monoclinic Al2InAs3 in Cc, monoclinic, T = 300 K by r2SCAN+rVV10 => phonon thermal conductivity in the a direction inside one 100 nm grain 7.0 W/(m K), phonon thermal conductivity in the b direction inside one 100 nm grain 5.7 W/(m K), phonon thermal conductivity in the c direction inside one 100 nm grain 6.9 W/(m K)
Cs3As2Cl9 in P-3m1, electrons by HSE06+SOC => S (300 K, doping 1e+18 cm⁻³) -593 μV/K, S (300 K, doping 1e+19 cm⁻³) -396 μV/K, S (300 K, doping 1e+20 cm⁻³) -204 μV/K, S (300 K, doping 1e+21 cm⁻³) -52 μV/K